Calculated properties

Bi2 Ca1, (001) thin film, ca. 9 Å thick, outermost calcium exchanged for strontium by r2SCAN → electron work function 3.16 eV